First-principles data

r2SCAN predicts that a (101̄0)-oriented Zr₂TlC MAX phase surface (top layer Tl (out of Zr₂Tl), then 2 Zr (out of Zr₂Tl) and 2 C) has a work function of 3.68 eV.
r2SCAN predicts that the (121) surface of Li4NbO4 in I4/m (ending in Li over 2 O) has a work function of 1.74 eV.